HSE06 run on 4H-SiC [P63mc], Si on C's site next to Ti on Si's site, 4H polytype, charge +3, spin 1/2, on the quasi-cubic site of C and the quasi-cubic site of Si, about Cs symmetry, nucleus: Si with 4 C at 1.85 to 1.92 Å, 2.81 Å from the atom with the most spin, mean of 2 alike (remark: the ground state is unsure; the isotropic part lacks core polarization) finished: isotropic ²⁹Si hyperfine coupling a = -10.4 MHz, axial ²⁹Si hyperfine coupling b (A∥ = a + 2b) = -0.36 MHz
PBEsol on HSE06 geometries run on Si, pair made of an interstitial Ni atom and a substitutional Ga impurity, charge 0, spin 1/2, about Cs symmetry, nucleus: Si with 4 Si at 2.36 Å, 5.88 Å from the atom with the most spin, mean of 2 alike (remark: the isotropic part lacks core polarization) finished: isotropic ²⁹Si hyperfine coupling a = -8.55 MHz, axial ²⁹Si hyperfine coupling b (A∥ = a + 2b) = -2.46 MHz